DFT results

Q: What does PBE0 give for rhombohedral ordered PbS0.75Se0.25 (space group R-3m, #166) (-2.4% strain along [0001], no Poisson relaxation)?
A: The computed minimum direct energy gap is 1.352 eV.

Task: estimate the DFT-PBEsol result for rhombohedral Zn3Mg4O7 (space group R-3m, #166).
Answer: computed band gap 2.7 eV

Task: estimate the vdW-DF-cx result for trigonal CrNb4TaN6 (space group P3m1, #156).
Answer: volume 10 Å³/atom

Q: What does DFT-PBEsol give for ZrTaC2 (space group R-3m)?
A: The bulk resistivity × MFP, basal plane is 10.76 10⁻¹⁶ Ω m² and the bulk resistivity × MFP, c direction is 9.416 10⁻¹⁶ Ω m².

Q: What does vdW-DF-cx give for a free-standing 2D crystal of CdSnTe2 (remark: doubtful)?
A: The IP is 5.1 eV.

Task: estimate the DFT-PBEsol result for B3Sb2As (space group Imm2) (+1.5% biaxial strain in the (001) plane) (remark: doubtful).
Answer: relative permittivity εr (electronic contribution, averaged over directions) 11.26 and directionally averaged long-wavelength refractive index 3.356

Task: estimate the PET-OMAD-S (machine-learned potential) result for monoclinic NbTi7N8 (space group C2/m, #12) (under uniaxial strain of +2% in the [100] direction).
Answer: volume 10 Å³/atom

Q: What does DFT-PBE give for hexagonal Fe6TiSi6 (space group P6/mmm, #191)?
A: The magnetization M is 0.6 Bohr magnetons per atom.

Experiment gives Hf0.5Ti0.5O2 (orthorhombic, Pbcn) an optical gap of 3.42 eV (nanostructure, nanocrystalline sputtered film, allowed indirect transition, optical transmission).
Q: What does B3LYP give for monoclinic ordered Hf0.5Ti0.5O2 (space group C2, #5) (ε_biax = +1% in the (001) plane)?
A: The computed band gap is 4.4 eV.

Q: What does WC give for BaCuSeF (space group P4/nmm)?
A: The electron effective mass is 0.43 m₀.

Q: What does HSE06@PBE give for orthorhombic GeSi2O6 (space group C222, #21) (at 2 GPa)?
A: The computed band gap is 6.5 eV.

Q: What does DFT-PBE give for tetragonal Zr2TiHfS8 (space group I-42m, #121)?
A: The minimum optical phonon frequency ω_min at the Γ point (imaginary modes negative) is -36.72 cm-1.

Task: estimate the rigid-ion Morse (force field) result for orthorhombic ordered Sn0.5Si0.5O2 (space group Cmmm, #65) ((100)-plane biaxial strain: -4.5%, cell clamped out of plane) (remark: without LO-TO splitting).
Answer: maximum zone-center phonon frequency (no LO-TO splitting) 1075 cm-1

Task: estimate the PET-OMat-S (machine-learned potential) result for rhombohedral Zn5Ge (space group R32, #155) (ε_biax = +2.25% in the (0001) plane) (remark: doubtful: it relaxed to a cell whose proportions differ from the given one's by over 8%).
Answer: E_strain 1.714 meV/atom and mean in-plane normal stress in the tension-positive convention 0.743 GPa

Task: estimate the DFT-r2SCAN result for trigonal Al3Cu2 (space group P-3m1, #164) ((0001)-plane biaxial strain: +1.6%, cell clamped out of plane) (remark: without LO-TO splitting).
Answer: maximum zone-center phonon frequency (no LO-TO splitting) 353 cm-1

Task: estimate the MACE-MPA-0 (machine-learned potential) result for rhombohedral ZrMgN2 (space group R-3m, #166).
Answer: minimum optical phonon frequency ω_min at the Γ point (imaginary modes negative) 126.9 cm-1

Task: estimate the PW91 result for hexagonal AlInCu2Fe2 (space group P-6m2, #187) (at 10 GPa).
Answer: magnetization M 0.7 Bohr magnetons per atom

Task: estimate the SevenNet-l3i5 (machine-learned potential) result for monoclinic Hf3CeSi4 (space group Pm, #6) (under uniaxial strain of +1% in the [100] direction).
Answer: E_strain 1.018 meV/atom and uniaxial stress (+ tensile, − compressive) 1.759 GPa

In experiments on unstrained GaP (F-43m), the smallest direct gap is 2.9 eV (300 K).
Q: What does PBE0@PBE give for zinc-blende gallium phosphide (under uniaxial strain of +2% in the [110] direction)?
A: The computed minimum direct energy gap is 3.265 eV.

Task: estimate the PBEsol+U result for rhombohedral TaLi2SbO6 (space group R3, #146).
Answer: electron effective mass 0.71 m₀

Task: estimate the PBE0@PBE result for tetragonal Ca4NSbBr2 (space group I-4m2, #119) (at 2 GPa).
Answer: computed band gap 2.9 eV

Q: What does DFT-PBE give for hexagonal Co6La2Ge3 (space group P-62m, #189)?
A: The length of lattice vector a is 7.208 angstrom and the cell parameter along the c axis is 4.073 angstrom.

Q: What does r2SCAN+rVV10 give for monoclinic ordered MoS1.75Se0.25 (space group Cm, #8) (+1.5% strain along [010], no Poisson relaxation)?
A: The computed band gap is 0.8 eV.

Task: estimate the PET-OMat-S (machine-learned potential) result for tetragonal barium peroxide (space group I4/mmm, #139) (under uniaxial strain of -1.5% in the [110] direction).
Answer: E_strain 1.508 meV/atom and uniaxial stress (+ tensile, − compressive) -1.891 GPa